Simulation summary

Calculations on β-YDS ((100)-plane biaxial strain: +0.75%) with PBEsol yield an energy relative to the unstrained cell of 0.717 meV/atom and a mean in-plane stress, positive in tension of 1.403 GPa. Calculations on ordered In₁.₅Al₀.₅O₃ (space group R3) ((0001)-plane biaxial strain: -1.2%) with PBE yield an energy relative to the unstrained cell of 4.083 meV/atom and a mean in-plane stress, positive in tension of -4.356 GPa.